Simulation summary

- Sr2CuO2Br2 (space group I4/mmm): r2SCAN+rVV10 calculated min. direct gap 1.15 eV